DFT results

At the HSEsol level, a B atom occupying a C lattice site (BC) (site 2 of 2) in Ti4AgC3 (space group P63/mmc) (doped with 16.7% boron) shows a DOS within ~0.4 eV of EF of 0.388 states/eV per atom.
At the r2SCAN+D3(BJ) level, a neutral Ta monovacancy (VTa) (4-fold site) in ordered TaWS3.5Te0.5 (space group P1) (24-atom supercell) shows a DOS within ~0.4 eV of EF of 0.356 states/eV per atom.
At the DFT-PBEsol level, a Li atom occupying a Co lattice site (LiCo) in Heusler MnCo2Sn (doped with 6.25% lithium) shows a DOS within ~0.4 eV of EF of 0.494 states/eV per atom, a spin polarization near the Fermi level of 39.91 %, a net μ_spin per cell of 38.21 μB and a maximum spin magnetic moment on a single atom of 3.178 μB.
According to BEEF-vdW, Al substituting for Sn (site 2 of 4) in Au6CuInSn8 (space group P-3m1) (1 in 24) (remark: doubtful) has a DOS within ~0.4 eV of EF of 0.396 states/eV per atom.
At the DFT-HSE06 level, a neutral Ir monovacancy (VIr) in ZrIrCo4 (space group F-43m) (24-atom supercell) shows a DOS within ~0.4 eV of EF of 0.377 states/eV per atom, a spin polarization near the Fermi level of 5.11 %, a net μ_spin per cell of 28.52 μB and a maximum spin magnetic moment on a single atom of 2.035 μB.
At the vdW-DF2 level, Hg substituting for Al in TiCu2Al (space group Fm-3m) (1 in 8) shows a DOS within ~0.4 eV of EF of 0.456 states/eV per atom.
At the DFT-r2SCAN level, Ge substituting for Al in Mg6GaAl (space group P4/mmm) (1 in 4) shows a DOS within ~0.4 eV of EF of 0.378 states/eV per atom.
At the DFT-PBEsol level, a Pb atom occupying an In lattice site (PbIn) (site 2 of 2) in ordered Sc4.5In1.5N (space group P-3m1) (1/6 substitution) shows a DOS within ~0.4 eV of EF of 0.813 states/eV per atom.
According to MS-PBEl, a neutral In monovacancy (VIn) in InAlNSb (space group P3m1) (36-atom supercell) has a DOS within ~0.4 eV of EF of 0.193 states/eV per atom.
According to DFT-r2SCAN, a Cl atom occupying a S lattice site (ClS) in La8P3NS3 (space group R-3m) (1/6 substitution) has a DOS within ~0.4 eV of EF of 0.602 states/eV per atom.
According to optPBE-vdW, a neutral Sn monovacancy (VSn) (site 1 of 3) in Sr2AuCu3Sn4 (space group P-4m2) (30-atom supercell) has a DOS within ~0.4 eV of EF of 0.434 states/eV per atom.
At the DFT-PBEsol level, a neutral Nb monovacancy (VNb) in ordered HfTa0.5Nb0.5C2 (space group R-3m) (32-atom supercell) shows a DOS within ~0.4 eV of EF of 0.272 states/eV per atom.
According to HSE06+D3(BJ), a neutral Pd monovacancy (VPd) in PdHF6 (space group C2/m) (32-atom supercell) has a DOS within ~0.4 eV of EF of 0.277 states/eV per atom.
According to r2SCAN+SOC, YPt2Pd3 (space group C2/m) has a DOS within ~0.4 eV of EF of 0.711 states/eV per atom.
At the DFT (LDA) level, Ir2InO6 (space group P-31m) shows a DOS within ~0.4 eV of EF of 0.751 states/eV per atom and a maximum spin magnetic moment on a single atom of 0.002 μB.
According to DFT-HSE06, HfZrMoRh (space group F-43m) has a DOS within ~0.4 eV of EF of 0.540 states/eV per atom.
According to optB86b-vdW, Ca2RuZn3 (space group R-3m) has a DOS within ~0.4 eV of EF of 0.522 states/eV per atom.
At the DFT-r2SCAN level, CaCdFe2Ge4O12 (space group C2) (remark: doubtful) shows a DOS within ~0.4 eV of EF of 0.120 states/eV per atom.
At the DFT-PBEsol level, PdFe2CoNi (space group P4mm) shows a DOS within ~0.4 eV of EF of 1.010 states/eV per atom, a spin polarization near the Fermi level of -58.25 % and a maximum spin magnetic moment on a single atom of 2.929 μB.
At the DFT-PBEsol level, a neutral S vacancy (site 1 of 4) in KV5S8 (space group C2/m) (28-atom cell) shows a DOS within ~0.4 eV of EF of 0.648 states/eV per atom, a spin polarization near the Fermi level of -2.11 %, a net μ_spin per cell of 0.969 μB and a maximum spin magnetic moment on a single atom of 0.593 μB.
At the r2SCAN+SOC level, Zr5Ru (space group C2/m) shows a DOS within ~0.4 eV of EF of 1.086 states/eV per atom.
According to DFT-r2SCAN, TiPt8 (space group I4/mmm) has a DOS within ~0.4 eV of EF of 0.811 states/eV per atom.
At the HSE12s level, NiAs-type TiSe shows a DOS within ~0.4 eV of EF of 0.421 states/eV per atom.
At the DFT-HSE06 level, a neutral Sn monovacancy (VSn) in ordered Sn0.25Ge0.75 (space group Cmcm) (32-atom supercell) shows a DOS within ~0.4 eV of EF of 0.120 states/eV per atom.
At the DFT (LDA) level, a neutral Zn vacancy in Ti3Zn2N (space group P4132) (24-atom cell) shows a DOS within ~0.4 eV of EF of 0.966 states/eV per atom.
According to SOGGA, MgAgZn2 (space group I4/mmm) has a DOS within ~0.4 eV of EF of 0.267 states/eV per atom.
At the DFT-PBEsol level, a Ge atom occupying a C lattice site (GeC) (next to 1 Si, 2 Ti and 1 W) in WTi2SiC4 (space group Pm) (1/16 substitution) shows a DOS within ~0.4 eV of EF of 0.361 states/eV per atom.
At the DFT-r2SCAN level, a Si atom occupying a Ge lattice site (SiGe) (site 2 of 3) in ScGe2 (space group C2/c) (1/32 substitution) shows a DOS within ~0.4 eV of EF of 0.382 states/eV per atom.
According to r2SCAN+SOC, Ta6Ru7 (space group R-3m) has a DOS within ~0.4 eV of EF of 1.082 states/eV per atom.
At the WC level, a Mn atom occupying a Fe lattice site (MnFe) (next to 8 Fe) in Fe5Si3 (space group Im-3m) (doped with 20% manganese) shows a DOS within ~0.4 eV of EF of 0.441 states/eV per atom, a spin polarization near the Fermi level of 66.38 %, a net μ_spin per cell of 3 μB and a maximum spin magnetic moment on a single atom of 2.428 μB.
At the DFT-HSE06 level, an In atom occupying an Al lattice site (InAl) in Rh5Al (space group Cmmm) (1/6 substitution) shows a DOS within ~0.4 eV of EF of 0.746 states/eV per atom.
At the HSE03 level, a sheet of TaPdNiTe3 (remark: doubtful) shows a DOS within ~0.4 eV of EF of 0.277 states/eV per atom.